First-principles data

crystal & case & theory & remark & result \\
\hline
α-cristobalite SiO2(101) with 4.9 single silanols per nm² & C atom (in C6H16HfN2; bonded to 3 H and N; one of 2 alike) of the adsorbed product of the step O-Hf(NEtMe)3* + H → O-Hf(NEtMe)2* + HNEtMe (earlier: Hf(NEtMe)4 binds at O-H and loses NEtMe as HNEtMe), coverage 0.61 per nm² & r²SCAN ΔSCF on r²SCAN+rVV10 geometries & its lab check passed, but had no case like this; the product may have lower forms & binding energy E_b of the carbon 1s level with respect to the vacuum level of the surface without adsorbates (calibrated to one measured line) 290.89 eV \\
Ru(0001) fully covered with fcc-site H & C atom (in C2H5O; bonded to 2 H, O and C) of reacted MeCHO (turned into C2H5O (with H from the slab, on Ru)), coverage 0.99 per nm² & r²SCAN ΔSCF on r²SCAN+rVV10 geometries & other products may be lower & Fermi-referenced C 1s XPS binding energy calibrated to a single measured peak 286.06 eV \\